G₀W₀@r2SCAN (with r2SCAN's spin-orbit coupling added) run on Al4GeSb2Te (I-42m) finished: calculated least direct gap by G0W0 with spin-orbit coupling = 1.65 eV, calculated excess of the least direct gap over the band gap by G0W0 with spin-orbit coupling = 0.00 eV
G₀W₀@r2SCAN (with r2SCAN's spin-orbit coupling added) run on Cd3BeTe4 (P-43m) finished: calculated least direct gap by G0W0 with spin-orbit coupling = 2.12 eV, calculated excess of the least direct gap over the band gap by G0W0 with spin-orbit coupling = 0.00 eV
G₀W₀@r2SCAN (with r2SCAN's spin-orbit coupling added) run on BeAl6As4Se4 (F-43m) finished: calculated least direct gap by G0W0 with spin-orbit coupling = 2.79 eV, calculated excess of the least direct gap over the band gap by G0W0 with spin-orbit coupling = 0.00 eV
G₀W₀@r2SCAN (with r2SCAN's spin-orbit coupling added) run on LiGaAl2As2Se2 (P-4m2) finished: calculated least direct gap by G0W0 with spin-orbit coupling = 2.82 eV, calculated excess of the least direct gap over the band gap by G0W0 with spin-orbit coupling = 0.00 eV
G₀W₀@r2SCAN (with r2SCAN's spin-orbit coupling added) run on ZnTa2O6 (Pbcn) finished: calculated least direct gap by G0W0 with spin-orbit coupling = 6.06 eV, calculated excess of the least direct gap over the band gap by G0W0 with spin-orbit coupling = 0.12 eV
G₀W₀@r2SCAN (with r2SCAN's spin-orbit coupling added) run on Mg2BeAsBrCl2 (P-3m1) finished: calculated least direct gap by G0W0 with spin-orbit coupling = 3.25 eV, calculated excess of the least direct gap over the band gap by G0W0 with spin-orbit coupling = 0.46 eV
G₀W₀@r2SCAN (with r2SCAN's spin-orbit coupling added) run on normal spinel MgIn2S4 finished: calculated least direct gap by G0W0 with spin-orbit coupling = 3.10 eV, calculated excess of the least direct gap over the band gap by G0W0 with spin-orbit coupling = 0.00 eV
G₀W₀@r2SCAN (with r2SCAN's spin-orbit coupling added) run on ZrSnO3 (R-3) finished: calculated least direct gap by G0W0 with spin-orbit coupling = 4.55 eV, calculated excess of the least direct gap over the band gap by G0W0 with spin-orbit coupling = 0.89 eV
G₀W₀@r2SCAN (with r2SCAN's spin-orbit coupling added) run on ordered Tl3CdBr1.5Cl3.5 (Cm) finished: calculated least direct gap by G0W0 with spin-orbit coupling = 4.19 eV, calculated excess of the least direct gap over the band gap by G0W0 with spin-orbit coupling = 0.03 eV
G₀W₀@r2SCAN (with r2SCAN's spin-orbit coupling added) run on GaAl2Se3 (P-3c1) finished: calculated least direct gap by G0W0 with spin-orbit coupling = 2.78 eV, calculated excess of the least direct gap over the band gap by G0W0 with spin-orbit coupling = 0.18 eV
G₀W₀@r2SCAN (with r2SCAN's spin-orbit coupling added) run on CaSnTe2 (R-3m) finished: calculated least direct gap by G0W0 with spin-orbit coupling = 1.49 eV, calculated excess of the least direct gap over the band gap by G0W0 with spin-orbit coupling = 0.00 eV
G₀W₀@r2SCAN (with r2SCAN's spin-orbit coupling added) run on HgCd2Te3 (Cc) finished: calculated least direct gap by G0W0 with spin-orbit coupling = 0.78 eV, calculated excess of the least direct gap over the band gap by G0W0 with spin-orbit coupling = 0.00 eV
G₀W₀@r2SCAN (with r2SCAN's spin-orbit coupling added) run on spinel HgAl2S4 finished: calculated least direct gap by G0W0 with spin-orbit coupling = 2.71 eV, calculated excess of the least direct gap over the band gap by G0W0 with spin-orbit coupling = 0.00 eV
G₀W₀@r2SCAN (with r2SCAN's spin-orbit coupling added) run on Ca3PbSe4 (P2/c) finished: calculated least direct gap by G0W0 with spin-orbit coupling = 3.45 eV, calculated excess of the least direct gap over the band gap by G0W0 with spin-orbit coupling = 0.11 eV
G₀W₀@r2SCAN (with r2SCAN's spin-orbit coupling added) run on Ge3TeSe2 (P3m1) finished: calculated least direct gap by G0W0 with spin-orbit coupling = 0.83 eV, calculated excess of the least direct gap over the band gap by G0W0 with spin-orbit coupling = 0.20 eV
G₀W₀@r2SCAN (with r2SCAN's spin-orbit coupling added) run on Y2Ge2O7 (C2/m) finished: calculated least direct gap by G0W0 with spin-orbit coupling = 6.79 eV, calculated excess of the least direct gap over the band gap by G0W0 with spin-orbit coupling = 0.00 eV
G₀W₀@r2SCAN (with r2SCAN's spin-orbit coupling added) run on Tl2MoO4 (C2) finished: calculated least direct gap by G0W0 with spin-orbit coupling = 4.78 eV, calculated excess of the least direct gap over the band gap by G0W0 with spin-orbit coupling = 0.19 eV
G₀W₀@r2SCAN (with r2SCAN's spin-orbit coupling added) run on Sr3IrAsH5 (P-6) finished: calculated least direct gap by G0W0 with spin-orbit coupling = 2.10 eV, calculated excess of the least direct gap over the band gap by G0W0 with spin-orbit coupling = 0.01 eV
G₀W₀@r2SCAN (with r2SCAN's spin-orbit coupling added) run on Mg3ZnSe4 (I-42m) finished: calculated least direct gap by G0W0 with spin-orbit coupling = 4.00 eV, calculated excess of the least direct gap over the band gap by G0W0 with spin-orbit coupling = 0.00 eV
G₀W₀@r2SCAN (with r2SCAN's spin-orbit coupling added) run on ZnAl6As4Se4 (F-43m) finished: calculated least direct gap by G0W0 with spin-orbit coupling = 2.47 eV, calculated excess of the least direct gap over the band gap by G0W0 with spin-orbit coupling = 0.00 eV
G₀W₀@r2SCAN (with r2SCAN's spin-orbit coupling added) run on Na8SnO6 (R-3) finished: calculated least direct gap by G0W0 with spin-orbit coupling = 4.59 eV, calculated excess of the least direct gap over the band gap by G0W0 with spin-orbit coupling = 0.12 eV
G₀W₀@r2SCAN (with r2SCAN's spin-orbit coupling added) run on Cs7Ca2H11 (C2/m) finished: calculated least direct gap by G0W0 with spin-orbit coupling = 4.67 eV, calculated excess of the least direct gap over the band gap by G0W0 with spin-orbit coupling = 0.00 eV
G₀W₀@r2SCAN (with r2SCAN's spin-orbit coupling added) run on CdGeN2 (Pna2_1) finished: calculated least direct gap by G0W0 with spin-orbit coupling = 2.32 eV, calculated excess of the least direct gap over the band gap by G0W0 with spin-orbit coupling = 0.04 eV
G₀W₀@r2SCAN (with r2SCAN's spin-orbit coupling added) run on Li9In2N5 (P-1) finished: calculated least direct gap by G0W0 with spin-orbit coupling = 2.63 eV, calculated excess of the least direct gap over the band gap by G0W0 with spin-orbit coupling = 0.00 eV
G₀W₀@r2SCAN (with r2SCAN's spin-orbit coupling added) run on Ti2W8Se13S16 (P-1) finished: calculated least direct gap by G0W0 with spin-orbit coupling = 1.14 eV, calculated excess of the least direct gap over the band gap by G0W0 with spin-orbit coupling = 0.18 eV
G₀W₀@r2SCAN (with r2SCAN's spin-orbit coupling added) run on Hg2Pt3S8 (R-3m) finished: calculated least direct gap by G0W0 with spin-orbit coupling = 1.65 eV, calculated excess of the least direct gap over the band gap by G0W0 with spin-orbit coupling = 0.42 eV
G₀W₀@r2SCAN (with r2SCAN's spin-orbit coupling added) run on AlGeSe (R-3m) finished: calculated least direct gap by G0W0 with spin-orbit coupling = 1.63 eV, calculated excess of the least direct gap over the band gap by G0W0 with spin-orbit coupling = 0.03 eV
G₀W₀@r2SCAN (with r2SCAN's spin-orbit coupling added) run on rhombohedral Sb2Se3 (R-3m) finished: calculated least direct gap by G0W0 with spin-orbit coupling = 0.21 eV, calculated excess of the least direct gap over the band gap by G0W0 with spin-orbit coupling = 0.00 eV
G₀W₀@r2SCAN (with r2SCAN's spin-orbit coupling added) run on KBiSe2 (C2/c) finished: calculated least direct gap by G0W0 with spin-orbit coupling = 1.95 eV, calculated excess of the least direct gap over the band gap by G0W0 with spin-orbit coupling = 0.00 eV
G₀W₀@r2SCAN (with r2SCAN's spin-orbit coupling added) run on SrBiMgSbO6 (R3) finished: calculated least direct gap by G0W0 with spin-orbit coupling = 4.55 eV, calculated excess of the least direct gap over the band gap by G0W0 with spin-orbit coupling = 0.09 eV
G₀W₀@r2SCAN (with r2SCAN's spin-orbit coupling added) run on Ca3GeSe2S2 (R-3m) finished: calculated least direct gap by G0W0 with spin-orbit coupling = 2.81 eV, calculated excess of the least direct gap over the band gap by G0W0 with spin-orbit coupling = 0.14 eV
G₀W₀@r2SCAN (with r2SCAN's spin-orbit coupling added) run on AgInAl2As2S2 (P-4m2) finished: calculated least direct gap by G0W0 with spin-orbit coupling = 1.87 eV, calculated excess of the least direct gap over the band gap by G0W0 with spin-orbit coupling = 0.00 eV